We ran LDA on Al₂Zn₃MgBa₄ (Cm) and found that its density of states within about 0.4 eV of the Fermi level is 0.672 states/eV per atom and its energy of mixing from Ba2Zn2Al and Ba2Mg2Al in the Immm structure is 5.243 meV/atom.
When NbSi₅C₆ (P3m1) is calculated with GFN1-xTB (tight binding), the density of states within about 0.4 eV of the Fermi level is 0.317 states/eV per atom.
When Al₂Ni (Fm3̄m) is calculated with PBEsol, the density of states within about 0.4 eV of the Fermi level is 0.451 states/eV per atom and the highest zone-centre vibration of the computed cell is 335.5 cm⁻¹.
We ran r²SCAN on W3SnS7Se (P3m1) and found that its density of states within about 0.4 eV of the Fermi level is 0.048 states/eV per atom.
We ran r2SCAN+SOC on RuPdO4 (Cmmm) and found that its density of states within about 0.4 eV of the Fermi level is 0.561 states/eV per atom.
We ran mTASK on Ga₃Hg₃S₃Te₂Se (P31m) and found that its density of states within about 0.4 eV of the Fermi level is 0.188 states/eV per atom.
We ran LDA on Co2Ge (Fm-3m) and found that its density of states within about 0.4 eV of the Fermi level is 1.461 states/eV per atom.
We ran HSE06 on Ni₈La₂SiGe (Immm) and found that its density of states within about 0.4 eV of the Fermi level is 0.412 states/eV per atom.